DFT results

crystal & space group & system & method & result \\
\hline
HgPb$_3$S$_4$ & P4/mmm & - & optB88-vdW & electronic density of states near the Fermi level (within about 0.2 eV) 0.081 states/eV per atom \\
Ni2Cu3 & P-3m1 & - & r2SCAN+rVV10 & electronic density of states near the Fermi level (within about 0.2 eV) 1.065 states/eV per atom \\
AlNbTi & P6$_3$/mmc & - & rev-vdW-DF2 & electronic density of states near the Fermi level (within about 0.2 eV) 0.476 states/eV per atom \\
Ba$_2$Cu & P$\bar{3}$m1 & - & hybrid DFT (HSE06) & electronic density of states near the Fermi level (within about 0.2 eV) 0.813 states/eV per atom; mean Fermi speed 4.343 10⁵ m/s \\
Pt$_2$Ta & I4/mmm & - & DFT (LDA) & electronic density of states near the Fermi level (within about 0.2 eV) 0.417 states/eV per atom; mean Fermi speed 5.121 10⁵ m/s \\
AgW$_3$ & Immm & - & MS-PBEl & electronic density of states near the Fermi level (within about 0.2 eV) 0.628 states/eV per atom; mean Fermi speed 4.163 10⁵ m/s \\
C$_2$CaRh$_2$ & Fddd & - & DFT (r2SCAN) & electronic density of states near the Fermi level (within about 0.2 eV) 0.438 states/eV per atom \\
MoRu$_2$Ti & Cmcm & on the lattice of TiTaRu2 & DFT (LDA) & electronic density of states near the Fermi level (within about 0.2 eV) 1.032 states/eV per atom \\